| Crystal | Symmetry | Method | Remark | Energy of mixing from LaAlO3 and YAlO3 in the Pm-3m structure [meV/atom] |
|---|---|---|---|---|
| La3YAl4O12 | Im-3m | MACE-MPA-0+D3(BJ) (machine-learned potential) | doubtful: the cell and its end members may not have kept one structure | 2.420 |
| LaYAl2O6 | P4/mmm | DFT-PBEsol | - | 3.775 |